Task: estimate the HSE result for orthorhombic MnGeO4 (Pmn21, no. 31).
Answer: calculated band gap 2.71 eV

Task: estimate the r2SCAN+U, with PBEsol+U's ε∞ result for monoclinic NbMn2P12 (C2/c, no. 15).
Answer: highest vibration at Γ, with the longitudinal shift 495 cm⁻¹ and largest principal refractive index 4.57

Task: estimate the r2SCAN+U result for rhombohedral Ni5GeO8 (R-3m, no. 166).
Answer: formation energy -1.25 eV per atom

Task: estimate the r²SCAN result for tetragonal Hf2CN (P4/mmm, no. 123).
Answer: resistivity at 300 K 12.2 μΩ cm